With DFT (LDA), we obtain for monoclinic Ag3Au2 [P2/m, No. 10] a theoretical VBM–CBM gap of 0.0 eV.
Calculations on In2BSbAs2 [Imm2] (-1% uniaxial strain along [100]) with DFT-HSE06 yield an electronic DOS in a window of about ±0.2 eV centered on the Fermi energy of 0.050 states/eV per atom.
With DFT-PBEsol, we obtain for SrCoSb [P63/mmc] (remark: without LO-TO splitting) a highest optical phonon frequency at Γ of 250 cm-1.
With WC, we obtain for rhombohedral HfAl2BaO6 [R32, No. 155] (remark: doubtful: it includes the strain energy of another functional's geometry) a ΔE_f of -3.1 eV atom⁻¹.
With MACE-MPA-0 (machine-learned potential), we obtain for tetragonal Ga2Rh4VMg [P4/mmm, No. 123] (remark: without LO-TO splitting) a highest optical phonon frequency at Γ of 300 cm-1.
Calculations on AuZn2Ge [P4/mmm] with PET-OMAD-S (machine-learned potential) (remark: without LO-TO splitting) yield a highest optical phonon frequency at Γ of 190 cm-1.
With MEAM (force field), we obtain for hexagonal AlCo5 [P-62m, No. 189] a volume of 12 Å³/atom.
With DFT-PBEsol, we obtain for rhombohedral WMoBa6O12 [R-3, No. 148] (+1% (10-10) biaxial strain) a strain energy per atom of 1.178 meV atom⁻¹ and an average of the two in-plane principal stresses (tension taken as positive) of 1.195 GPa.
With PBE0-1/3, we obtain for triclinic C12H10CuN12 [P-1, No. 2] (+1.5% (001) biaxial strain) a magnetic moment of 0.0 μB/atom.
Calculations on Hf4C2AsSe [P-6m2] (-0.75% biaxial strain in the (0001) plane) with DFT-r2SCAN yield a theoretical VBM–CBM gap of 0.0 eV.
With PET-OMat-S+D3(BJ) (machine-learned potential), we obtain for trigonal Zn2Mg4S3Te3 [P3m1, No. 156] an elastic constant C44 of 10.29 GPa, a Poisson's ratio (Voigt–Reuss–Hill average) of 0.359, a longitudinal acoustic velocity (polycrystalline average) of 4.370 km/s, an isotropic aggregate V_S of 2.049 km/s and a Debye temperature (elastic) of 232.1 K.
Calculations on monoclinic Pb4CdSe3Te2 [Cm, No. 8] with DFT-HSE06 yield a theoretical smallest valence-to-conduction band gap at the same k-point of 1.298 eV.
Calculations on tetragonal Ni2CoFe5 [I4/mmm, No. 139] (+1% (001) biaxial strain) with MACE-MPA-0 (machine-learned potential) yield a volume of 12 Å³/atom.
Calculations on tetragonal RuCaO4 [I41/a, No. 88] with PBEsol+DMFT (remark: not the ground state) yield a largest paramagnetic-state d-shell local moment at long times of 1.278 μ_B and a maximum equal-time d-shell moment of 1.959 μ_B.
With DFT-r2SCAN, we obtain for orthorhombic Pb2Sn2GeSTe4 [Imm2, No. 44] (-1% (001) biaxial strain) a harmonic average of the effective mass of holes over crystal directions of 0.084 m₀, a strain energy per atom of 2.527 meV atom⁻¹ and an average of the two in-plane principal stresses (tension taken as positive) of -1.221 GPa.
With vdW-DF-C09, we obtain for Mn2STe [Pmc21] an electronic DOS in a window of about ±0.2 eV centered on the Fermi energy of 0.536 states/eV per atom, a DOS spin polarization near E_F of -56.34 % and a largest local magnetic moment (spin contribution) of 4.511 μ_B.